Simulation summary

| Crystal | Space group | Theory | Volume per atom [Å³ per atom] |
|---|---|---|---|
| Sc2NiCu | Fm-3m | r²SCAN | 16 |